| Crystal | Symmetry | System | Functional | Remark | Surface energy per unit area [J/m²] | lab value |
|---|---|---|---|---|---|---|
| MnV₂Ti(100) | Immm, No. 71 | 8.8 Å slab | LDA | doubtful: it includes the strain energy of another functional's geometry | 3.08 | - |
| zinc telluride(010) | Pmmn, No. 59 | 6.6 Å slab | PBEsol | - | 0.20 | ZnTe (F-43m): surface energy 0.56 J/m² ((110) face, fracture energy, fracture experiments) |